DFT results

Task: estimate the DD-r2SCANH with spin-orbit coupling result for triclinic KSrBiTeO6 (space group P-1).
Answer: energy by which the lowest direct gap exceeds the band gap with the DD-r2SCANH functional 1.10 eV

Q: What does HSE06 give for tetragonal GaGeNbO6 (space group P42nm)?
A: The calculated min. direct gap is 3.35 eV, the crystallographic density D_x is 5.94 g cm⁻³ and the ΔE vs. competing phases is 58 meV atom⁻¹.